MnCdTe2 (R3m), on the lattice of MnHgTe2 / LAK / magnetic moment per atom 1.25 μB per atom